a-SiO2 (4.1 OH/nm²), reaction O-[C5H13O2Si]* + Ru(EtCp)(dmpd) → O-Ru(EtCp)* + [C5H13O2Si]dmpd (Ru(EtCp)(dmpd) = (2,4-dimethylpentadienyl)(ethylcyclopentadienyl)ruthenium) at a full inhibitor layer of trimethoxy(propyl)silane (bound by Si(nPr)(OMe)3 + H* → SiC5H13O2* + CH4O; 2.8 per nm²), 10 Pa gas pressure, 1.45 nm² cell
functional: transition-state theory on ωB97M-V//r2SCAN+rVV10
remark: not checked against measurements; a structure isn't fully relaxed; from a constrained structure, not a true saddle; one patch of a glass that a learned potential made; the slab has a lower form; with estimated vibrations
log10 of the rate constant of the reaction from the adsorbed state in s⁻¹ (250 °C): -39.7

rutile stannic oxide, substitutional Mn impurity at the Sn site
functional: r2SCAN with HSE06 band edges
remark: a further charge may be stable; this method missed its lab check
only stable charge: 0.00 e

intermediate of the gas-phase ligand exchange Pt(CH3)2(cod) + AlH3 → PtH(CH3)(cod) + AlH2(CH3), singlet, with both the old and the new bonds; cod: 1,5-cyclooctadiene
functional: ωB97X-D3(BJ)
entropy at 298 K and 1 bar relative to the separated reactants: -153.9 J/(mol K)
Pt-Al distance (additional bond between the two reactants): 2.53 Å
Pt-Al Mayer bond order (additional bond between the two reactants): 0.37
total Hirshfeld charge on the first reactant's atoms: 0.21 e

amorphous InGaZnO4, In atom (bonded to 5 O; 2.64 Å from the defect) at an O vacancy (charge 0; the missing O was bonded to 3 In and 1 Zn; nearest metals In at 1.7 Å, Zn at 1.7 Å, In at 2.3 Å, In at 2.6 Å and Ga at 3.6 Å)
functional: r2SCAN
remark: not checked against measurements; a learned potential made the glass; with the core hole its sign may differ
initial-state In 1s binding-energy shift (relative to its element's mean in the defect-free film): 0.58 eV
initial-state In 1s binding-energy shift (relative to the same atom without the defect): 0.16 eV

wurtzite GaN with Y on 16.7% of the cation sites, (0001) film at +3% biaxial strain, one quasi-random Ga40Y8N48 cell
functional: r2SCAN+rVV10
effective coordination number of Ga: 4.0
mean bond length of Ga: 1.984 Å
effective coordination number of Y: 4.1
mean bond length of Y: 2.251 Å
effective coordination number of N: 3.7
mean bond length of N: 2.005 Å

wurtzite BeO (P63mc), Ti on Be's site
functional: r2SCAN
distance from the Ti atom to its nearest neighbour, O (charge -1): 1.98 Å
displacement of the Ti atom from the lattice site (charge -1): 0.24 Å
distance from the Ti atom to its nearest neighbour, O (charge -4): 1.93 Å
displacement of the Ti atom from the lattice site (charge -4): 0.47 Å

beta-silicon nitride, substitutional C impurity at the Si site, defect charge q = 0, orientation-averaged
functional: r2SCAN + T-matrix and Boltzmann transport
remark: this method missed its lab check; this method makes the pure crystal's conductivity far too high; a defect's relative effect may be much too large
threshold defect concentration (lowering the lattice thermal conductivity at 300 K by 10%): 3.3e+19 cm⁻³
threshold defect concentration (lowering the lattice thermal conductivity at 300 K by 50%): 5.4e+20 cm⁻³

a-In–Ga–Zn–O with cation ratio In:Ga:Zn = 1:2:1, In atom (bonded to 6 O; 2.99 Å from the defect) at interstitial H (charge +1; as a hydroxyl; nearest metals Ga at 2.4 Å, Zn at 2.7 Å, In at 2.7 Å, Ga at 2.8 Å and In at 3.0 Å)
functional: HSE06 on r2SCAN geometries
remark: such values missed their lab check, which had only other elements; a learned potential made the glass
quadrupole coupling C_Q of ¹¹⁵In: 142 MHz